Simulation summary

At the PBEsol on HSE06 geometries level, the Sc(Al)–Ti(Al) center in wurtzite aluminium nitride (charge 0, spin 1/2, about Cs symmetry, nucleus: Al with 4 N at 1.87 to 1.90 Å, 3.16 Å from the atom with the most spin, mean of 2 alike) shows a ²⁷Al nuclear quadrupole coupling constant (NQCC) of 1.65 MHz and an integrated spin magnetization in the atom's Voronoi volume of 0.005 electrons. At the DFT-HSE06 level, the C(Al)–Zr(Al) center in alpha-aluminium oxide [R-3c, rhombohedral] (charge +1, spin 1/2, about C3 symmetry, nucleus: Al with 6 O at 1.82 to 2.14 Å, 3.19 Å from the atom with the most spin, mean of 3 alike) (remark: this charge is never the stable one) shows a ²⁷Al nuclear quadrupole coupling constant (NQCC) of 5.28 MHz, a nuclear quadrupole coupling asymmetry η of 0.20, an integrated spin magnetization in the atom's Voronoi volume of 0.006 electrons, a spin-up minus spin-down s occupation in the atom's PAW sphere of 0.001 electrons, a net p-electron spin within the atom's projector augmented-wave sphere of 0.002 electrons and an integrated d spin density inside the atomic PAW sphere of 0.001 electrons.